{"compound": "Mg2 Te3", "space_group": "C2/c", "method": "r²SCAN+rVV10", "density-of-states mass of conduction electrons [m_e]": 0.53, "conduction band effective density of states Nc at room temperature [cm^-3]": 9.8e+18, "energy offset of the second conduction band from the first [eV]": 0.01, "mh [m_e]": 0.77, "hole DOS effective mass [m_e]": 2.0, "effective valence band density of states (300 K) [cm^-3]": 7e+19}
{"compound": "wesselsite (strontium copper tetrasilicate)", "method": "DFT-r2SCAN", "density-of-states mass of conduction electrons [m_e]": 17, "conduction band effective density of states Nc at room temperature [cm^-3]": 1.7e+21, "energy separation to the next conduction band of the same spin [eV]": 0.00, "energy distance to the bottom of the conduction band of opposite spin [eV]": 1.97, "mh [m_e]": 41, "hole DOS effective mass [m_e]": 12}
{"compound": "Bi3AsSe3", "space_group": "P21/m", "method": "r²SCAN+rVV10", "density-of-states mass of conduction electrons [m_e]": 0.81, "conduction band effective density of states Nc at room temperature [cm^-3]": 1.8e+19, "energy offset of the second conduction band from the first [eV]": 0.00, "mh [m_e]": 0.18, "hole DOS effective mass [m_e]": 0.34, "effective valence band density of states (300 K) [cm^-3]": 4.9e+18}
{"compound": "H7 Na3 Ru1", "space_group": "P42/mnm", "method": "DFT-r2SCAN", "density-of-states mass of conduction electrons [m_e]": 1.5, "conduction band effective density of states Nc at room temperature [cm^-3]": 4.6e+19, "energy offset of the second conduction band from the first [eV]": 0.34, "mh [m_e]": 31, "hole DOS effective mass [m_e]": 27, "effective valence band density of states (300 K) [cm^-3]": 3.5e+21}